Relaxed structures from a DFT study of the reaction Ga-O + HCl → Ga-Cl + H-O of one molecule with one Ga-O bond in amorphous Ga2O3

They can include metastable forms, forms that only their symmetry keeps from distorting, and reference structures, such as a clean host or a free molecule. Many lattices were held, and may come from another functional. Learned potentials proposed many of the starting structures, and made any amorphous part.

A cell of the film with the gas or its products, at a minimum along the reaction's path (1 Cl, 42 Ga, 1 H and 63 O atoms), relaxed in r2SCAN+rVV10:
107
Lattice="10.7767 0.0736 0.2596 0.0737 10.7479 0.222 0.2595 0.2242 10.6648" pbc="T T T"
Ga 5.172 0.113 0.202
Ga 3.034 7.855 0.267
O 7.663 2.464 0.361
Ga 7.119 7.037 0.435
O 5.347 6.558 0.694
O 1.914 3.22 0.826
O 10.23 9.355 0.963
Ga 9.929 5.519 1.253
Ga 8.307 9.955 1.392
O 5.137 3.595 1.576
O 6.491 10.429 1.748
O 7.796 8.112 1.789
Ga 8.622 2.469 1.915
O 9.929 3.801 1.921
O 2.334 8.176 1.91
Ga 0.491 8.395 1.903
O 4.158 0.639 1.95
Ga 5.122 5.362 2.077
O 8.945 0.653 2.206
Ga 0.863 3.197 2.294
O 10.456 6.811 2.464
Ga 4.421 2.295 2.701
O 6.819 5.71 2.798
O 5.138 8.248 3.04
O 0.526 1.611 3.174
Ga 5.129 10.113 3.188
O 3.858 5.766 3.322
Ga 6.829 7.538 3.339
O 7.809 3.098 3.437
O 1.121 4.687 3.368
Ga 3.378 7.661 3.526
O 2.907 2.787 3.644
O 10.886 9.495 3.645
Ga 9.936 0.42 3.786
Ga 2.738 4.536 4.204
Ga 7.56 4.776 4.247
Ga 10.902 6.196 4.217
O 3.022 9.459 4.187
O 5.478 2.3 4.274
O 1.7 7.228 4.294
Cl 8.346 8.779 4.514
O 9.154 5.578 4.635
Ga 1.612 1.608 4.75
Ga 1.25 9.172 4.793
O 8.494 0.752 4.989
Ga 7.324 2.187 5.041
O 5.432 10.296 5.017
O 6.664 6.643 5.144
O 0.401 10.846 5.429
O 2.978 0.695 5.596
Ga 4.683 1.351 5.65
H 7.447 6.993 5.608
O 0.901 2.986 5.672
O 3.923 7.572 5.788
O 7.562 3.851 5.925
O 2.854 4.968 5.97
Ga 3.679 9.508 6.003
O 10.945 6.441 6.124
Ga 7.213 10.135 6.113
Ga 2.088 6.731 6.234
O 6.437 1.081 6.472
Ga 9.406 5.527 6.482
O 1.714 8.697 6.548
Ga 5.441 7.034 6.716
Ga 10.095 0.291 6.988
O 5.458 5.169 6.977
O 6.372 8.697 6.981
O 4.456 2.429 7.216
Ga 0.337 3.14 7.346
Ga 3.905 4.169 7.272
O 8.684 9.973 7.339
O 8.082 6.1 7.68
Ga 7.032 4.516 7.754
O 4.126 10.03 7.782
O 9.82 1.875 7.853
O 9.938 4.568 8.007
O 1.805 6.589 8.069
Ga 5.841 1.622 8.252
Ga 0.964 8.282 8.292
O 0.334 10.149 8.373
O 7.312 2.769 8.532
O 1.613 3.478 8.6
O 4.854 7.386 8.557
Ga 5.688 9.069 8.729
O 9.974 7.843 8.92
O 3.733 4.616 9.014
Ga 8.715 9.233 9.001
Ga 9.576 6.029 9.168
Ga 3.07 10.27 9.237
O 6.308 10.76 9.293
Ga 8.81 1.946 9.482
Ga 2.052 5.335 9.455
O 6.381 4.912 9.603
Ga 4.83 5.961 9.709
O 7.261 8.352 9.654
O 2.033 8.8 9.742
O 2.005 0.712 9.934
O 5.111 2.018 10.071
Ga 1.521 2.49 10.132
O 0.34 5.612 10.088
O 8.854 10.764 10.187
Ga 11.007 10.855 10.397
O 10.495 1.94 10.489
O 4.415 9.568 10.495
Ga 6.254 3.374 10.58
O 3.195 6.291 10.715
O 8.664 5.976 10.843

A cell of the film after the reaction (1 Cl, 42 Ga, 1 H and 63 O atoms), relaxed in r2SCAN+rVV10:
107
Lattice="10.7767 0.0736 0.2596 0.0737 10.7479 0.222 0.2595 0.2242 10.6648" pbc="T T T"
Ga 5.169 0.111 0.209
O 7.692 2.503 0.364
Ga 7.157 7.062 0.443
O 5.385 6.548 0.695
O 1.941 3.209 0.788
O 10.222 9.391 0.948
Ga 9.935 5.49 1.259
Ga 8.303 9.983 1.399
O 5.152 3.605 1.585
O 7.817 8.116 1.826
O 6.479 10.429 1.762
Ga 8.634 2.479 1.927
O 2.29 8.199 1.886
Ga 0.443 8.399 1.898
O 4.149 0.638 1.957
O 9.961 3.783 1.953
Ga 5.131 5.374 2.09
O 8.926 0.671 2.26
Ga 0.914 3.192 2.273
O 10.458 6.794 2.456
Ga 4.461 2.29 2.704
O 6.813 5.72 2.826
O 5.118 8.247 3.031
O 0.666 1.57 3.112
Ga 5.107 10.106 3.2
O 3.852 5.78 3.318
O 7.805 3.114 3.435
O 1.147 4.678 3.36
Ga 6.818 7.551 3.355
Ga 3.347 7.671 3.487
O 2.977 2.797 3.681
O 10.822 9.451 3.667
Ga 10.036 0.463 3.757
Ga 0.139 6.108 3.953
O 5.546 2.207 4.248
Ga 2.755 4.541 4.219
O 2.997 9.456 4.179
Ga 7.572 4.786 4.254
O 1.694 7.224 4.288
Cl 8.176 9.064 4.468
O 9.151 5.618 4.641
Ga 1.652 1.597 4.755
Ga 1.229 9.156 4.796
O 8.845 1.027 5.12
Ga 7.396 2.183 5.053
O 5.367 10.244 5.059
O 6.688 6.699 5.152
O 0.486 10.825 5.434
O 3.001 0.698 5.624
Ga 4.703 1.345 5.645
O 0.882 2.974 5.633
H 7.438 7.054 5.664
O 3.9 7.556 5.799
O 7.552 3.861 5.923
O 2.847 4.951 5.99
Ga 3.637 9.496 6.007
O 10.958 6.431 6.126
Ga 2.092 6.724 6.244
Ga 7.026 10.027 6.204
O 6.483 1.057 6.436
Ga 9.407 5.542 6.491
O 1.716 8.692 6.556
Ga 5.382 6.99 6.745
Ga 9.882 0.407 6.771
O 5.44 5.145 6.969
O 6.349 8.577 7.053
O 4.504 2.426 7.21
Ga 0.349 3.132 7.318
Ga 3.885 4.148 7.305
O 8.572 9.975 7.299
Ga 7.024 4.5 7.748
O 8.071 6.076 7.688
O 4.168 9.996 7.76
O 9.864 1.861 7.888
O 9.94 4.549 7.991
O 1.813 6.59 8.081
Ga 5.864 1.616 8.259
Ga 0.916 8.273 8.26
O 7.334 2.752 8.514
O 1.641 3.479 8.553
O 4.828 7.367 8.612
O 10.82 10.127 8.597
Ga 5.726 9.009 8.802
O 9.961 7.76 8.901
O 3.737 4.607 9.046
Ga 8.847 9.283 8.98
Ga 9.554 5.976 9.181
Ga 3.115 10.266 9.195
O 6.267 10.747 9.29
Ga 8.828 1.957 9.492
Ga 2.051 5.334 9.458
O 6.379 4.896 9.59
O 7.349 8.4 9.678
O 1.995 8.846 9.688
O 1.973 0.727 9.759
Ga 4.83 5.947 9.757
O 5.139 2.022 10.084
Ga 1.519 2.495 10.092
O 0.332 5.542 10.089
O 8.8 10.813 10.218
Ga 10.997 10.854 10.32
O 10.511 1.937 10.508
O 4.395 9.56 10.504
Ga 6.275 3.381 10.597
O 3.177 6.3 10.736
O 8.66 5.951 10.868
Ga 3.221 8.094 10.895
